Computed values

We ran PBEsol on Cu substituting for Al at the Σ3 (111)[1-10] symmetric tilt grain boundary in CsCl-type NiAl (one solute atom per 0.57 nm²) (remark: not checked against measurements) and found that its E_seg at the most stable segregation site, relative to a substitutional site in bulk NiAl (negative if bound) is 0.00 eV.